AgTaO3–CaSnO3 heterointerface on a (001) GdScO3 substrate / a dielectric-dependent hybrid + SOC (remark: this method failed a lab check: barrier for electrons) / CBM of the second layer relative to the first layer 0.354 eV
GaAs0.6875Sb0.3125/In0.25Al0.75As on In0.25Al0.75As(001) / HSE06 + SOC / CBM of the second layer relative to the first layer 0.349 eV / VBM of the first layer relative to the second layer 0.745 eV / calculated bandgap of the first layer 0.834 eV / calculated bandgap of the second layer 1.93 eV
InP–GaAs0.3125P0.25Sb0.4375 heterointerface on a (001) InP substrate / HSE06 + SOC / CBM of the second layer relative to the first layer 0.212 eV / VBM of the first layer relative to the second layer -0.759 eV / calculated bandgap of the first layer 1.38 eV / calculated bandgap of the second layer 0.838 eV
Zn0.0625Cd0.9375Se–Cd0.375Mg0.625Se heterointerface on a (001) Zn0.125Cd0.875Se substrate / HSE06 + SOC / CBM of the second layer relative to the first layer 0.678 eV / VBM of the first layer relative to the second layer 0.451 eV / calculated bandgap of the first layer 1.41 eV / calculated bandgap of the second layer 2.54 eV
In0.25Ga0.75As/In0.5Al0.5P on GaAs0.875P0.125(001) / HSE06 + SOC / CBM of the second layer relative to the first layer 0.375 eV / VBM of the first layer relative to the second layer 0.868 eV / calculated bandgap of the first layer 0.966 eV / calculated bandgap of the second layer 2.21 eV
Al0.0625Ga0.9375As0.5625Sb0.4375–In0.5Al0.125Ga0.375As heterointerface on a (001) InP substrate / HSE06 + SOC / CBM of the second layer relative to the first layer -0.342 eV / VBM of the first layer relative to the second layer 0.402 eV / calculated bandgap of the first layer 0.764 eV / calculated bandgap of the second layer 0.825 eV
In0.5Al0.1875Ga0.3125As/In0.25Al0.75As on InP(001) / HSE06 + SOC / CBM of the second layer relative to the first layer 0.612 eV / VBM of the first layer relative to the second layer 0.211 eV / calculated bandgap of the first layer 0.931 eV / calculated bandgap of the second layer 1.75 eV
Ge–Cd0.25Mg0.75S heterointerface on a (110) GaAs substrate / HSE06 + SOC (remark: this method failed a lab check: barrier for electrons) / CBM of the second layer relative to the first layer 0.118 eV
In0.5Al0.1875Ga0.3125As/AlAs0.5625Sb0.4375 on InP(001) / HSE06 + SOC / CBM of the second layer relative to the first layer 0.651 eV / VBM of the first layer relative to the second layer -0.0290 eV / calculated bandgap of the first layer 0.931 eV / calculated bandgap of the second layer 1.55 eV
Si0.09375Ge0.90625–Si0.78125Ge0.21875 heterointerface on a (001) Si0.75Ge0.25 substrate / HSE06 + SOC / CBM of the second layer relative to the first layer -0.321 eV / VBM of the first layer relative to the second layer 0.710 eV / calculated bandgap of the first layer 0.634 eV / calculated bandgap of the second layer 1.02 eV
In0.125Ga0.875N–Al0.5Ga0.5N heterointerface on a (10−10) GaN substrate / HSE06 + SOC / CBM of the second layer relative to the first layer 0.789 eV / calculated bandgap of the first layer 2.77 eV / calculated bandgap of the second layer 3.98 eV
Si–Ge heterointerface on a (110) Si0.5Ge0.5 substrate / HSE06 + SOC / CBM of the second layer relative to the first layer 0.392 eV / VBM of the first layer relative to the second layer -0.819 eV / calculated bandgap of the first layer 0.975 eV / calculated bandgap of the second layer 0.548 eV [experiment: the interface of Ge with Si: valence band offset 0.17 eV (in size, strained Si on Ge(001), calculated deformation potentials used, core-level photoemission); the interface of Ge with Si (amorphous): conduction band offset 0.5 eV (Si's edge is the higher, film, a-Si/a-Ge, from optical gaps and measured zero valence offset)]
In0.6875Ga0.3125As/In0.375Ga0.625As0.75Sb0.25 on In0.625Al0.375As(001) / HSE06 + SOC / CBM of the second layer relative to the first layer 0.209 eV / VBM of the first layer relative to the second layer -0.240 eV / calculated bandgap of the first layer 0.464 eV / calculated bandgap of the second layer 0.434 eV
In0.3125Ga0.6875As0.75Sb0.25–GaAs0.6875Sb0.3125 heterointerface on a (001) InP substrate / HSE06 + SOC / CBM of the second layer relative to the first layer 0.189 eV / VBM of the first layer relative to the second layer -0.0563 eV / calculated bandgap of the first layer 0.495 eV / calculated bandgap of the second layer 0.628 eV
LaAl0.25Y0.75O3–KTa0.5Sb0.5O3 heterointerface on a (001) LaScO3 substrate / a dielectric-dependent hybrid + SOC (remark: this method failed a lab check: barrier for electrons) / CBM of the second layer relative to the first layer -2.30 eV
PbGeO3/NaSbO3 on NaSbO3(001) / a dielectric-dependent hybrid + SOC (remark: this method failed a lab check: barrier for electrons) / CBM of the second layer relative to the first layer 1.22 eV
PbTiO3–CaHfO3 heterointerface on a (001) Ba0.5Pb0.5TiO3 substrate / a dielectric-dependent hybrid + SOC (remark: this method failed a lab check: barrier for electrons) / CBM of the second layer relative to the first layer 2.85 eV
CaSn0.5Ge0.5O3/PbTiO3 on LaAl0.5Ga0.5O3(001) / a dielectric-dependent hybrid + SOC (remark: this method failed a lab check: barrier for electrons) / CBM of the second layer relative to the first layer -0.693 eV
GaAs0.9375P0.0625–In0.4375Ga0.5625As heterointerface on a (001) GaAs substrate / HSE06 + SOC / CBM of the second layer relative to the first layer -0.388 eV / VBM of the first layer relative to the second layer -0.182 eV / calculated bandgap of the first layer 1.35 eV / calculated bandgap of the second layer 0.784 eV
GaP0.1875Sb0.8125–In0.25Al0.75P heterointerface on a (110) In0.27Ga0.73As substrate / HSE06 + SOC / CBM of the second layer relative to the first layer -0.0602 eV / VBM of the first layer relative to the second layer 1.50 eV / calculated bandgap of the first layer 0.533 eV / calculated bandgap of the second layer 1.97 eV
In0.375Ga0.625As–In0.75Ga0.25As0.125P0.875 heterointerface on a (001) In0.375Ga0.625As substrate / HSE06 + SOC / CBM of the second layer relative to the first layer 0.262 eV / VBM of the first layer relative to the second layer 0.365 eV / calculated bandgap of the first layer 0.743 eV / calculated bandgap of the second layer 1.37 eV
In0.6875Ga0.3125As–In0.25Al0.75As heterointerface on a (001) In0.25Ga0.75As substrate / HSE06 + SOC / CBM of the second layer relative to the first layer 0.900 eV / VBM of the first layer relative to the second layer 0.527 eV / calculated bandgap of the first layer 0.505 eV / calculated bandgap of the second layer 1.93 eV
GaAs0.5Sb0.5–Al0.3125Ga0.6875As0.625Sb0.375 heterointerface on a (001) InP substrate / HSE06 + SOC / CBM of the second layer relative to the first layer 0.181 eV / VBM of the first layer relative to the second layer 0.160 eV / calculated bandgap of the first layer 0.741 eV / calculated bandgap of the second layer 1.08 eV
In0.5625Al0.1875Ga0.25As–Al0.1875Ga0.8125As0.0625Sb0.9375 heterointerface on a (001) InP substrate / HSE06 + SOC / CBM of the second layer relative to the first layer 0.744 eV / VBM of the first layer relative to the second layer -0.809 eV / calculated bandgap of the first layer 0.882 eV / calculated bandgap of the second layer 0.817 eV
Si0.9375Ge0.0625/Si0.875Sn0.125 on Si0.625Ge0.375(001) / HSE06 + SOC / CBM of the second layer relative to the first layer 0.157 eV / VBM of the first layer relative to the second layer -0.266 eV / calculated bandgap of the first layer 0.892 eV / calculated bandgap of the second layer 0.783 eV
Si0.28125Ge0.71875–Si heterointerface on a (001) Si0.71875Ge0.28125 substrate / HSE06 + SOC / CBM of the second layer relative to the first layer -0.436 eV / VBM of the first layer relative to the second layer 0.611 eV / calculated bandgap of the first layer 0.765 eV / calculated bandgap of the second layer 0.940 eV
In0.6875Ga0.3125As–AlAs0.8125Sb0.1875 heterointerface on a (001) In0.25Ga0.75As substrate / HSE06 + SOC / CBM of the second layer relative to the first layer 0.739 eV / VBM of the first layer relative to the second layer 0.404 eV / calculated bandgap of the first layer 0.505 eV / calculated bandgap of the second layer 1.65 eV
In0.125Ga0.875As0.25Sb0.75–AlSb heterointerface on a (001) InAs substrate / HSE06 + SOC / CBM of the second layer relative to the first layer 0.731 eV / VBM of the first layer relative to the second layer 0.344 eV / calculated bandgap of the first layer 0.344 eV / calculated bandgap of the second layer 1.42 eV
GaSb–AlAs0.5625Sb0.4375 heterointerface on a (001) AlAs0.55Sb0.45 substrate / HSE06 + SOC / CBM of the second layer relative to the first layer -0.0882 eV / VBM of the first layer relative to the second layer 0.985 eV / calculated bandgap of the first layer 0.650 eV / calculated bandgap of the second layer 1.55 eV
β-Al0.25Ga1.75O3/β-AlIn0.5Ga0.5O3 on β-Al0.25Ga1.75O3(001) / a dielectric-dependent hybrid + SOC / CBM of the second layer relative to the first layer -0.0559 eV / calculated bandgap of the first layer 5.30 eV / calculated bandgap of the second layer 5.15 eV
In0.8125Ga0.1875As–In0.25Al0.75As0.75Sb0.25 heterointerface on a (001) InP substrate / HSE06 + SOC / CBM of the second layer relative to the first layer 1.01 eV / VBM of the first layer relative to the second layer 0.157 eV / calculated bandgap of the first layer 0.421 eV / calculated bandgap of the second layer 1.59 eV
In0.25Ga0.75As0.75Sb0.25–In0.125Ga0.875As0.6875Sb0.3125 heterointerface on a (001) InP substrate / HSE06 + SOC / CBM of the second layer relative to the first layer 0.0950 eV / VBM of the first layer relative to the second layer -0.0374 eV / calculated bandgap of the first layer 0.534 eV / calculated bandgap of the second layer 0.592 eV